rubidium gold oxide RbAuO2 (Cmcm), (100)-oriented surface, t_film = 9.4 Å by DFT (PBE) -> IP 3.49 eV
CoNi3Si8 (Cmmm), neutral Si vacancy (next to 2 Co, 2 Ni and 6 Si), 24-atom cell by DFT (LDA) -> density of electronic states g(E) within roughly 0.4 eV on either side of the Fermi level 0.270 states/eV per atom